First-principles data

Formula	Space group	Functional	Electronic density of states near the Fermi level (within about 0.4 eV) [states/eV per atom]	Degree of spin polarisation around EF [%]	Maximum atom-resolved spin moment [μB]	Enthalpy of mixing ΔH_mix from the Pnma end members USSe and ZrSSe [meV/atom]
ZrUS2Se2	Pmn21	GGA-PBEsol	1.073	88.80	1.721	37.73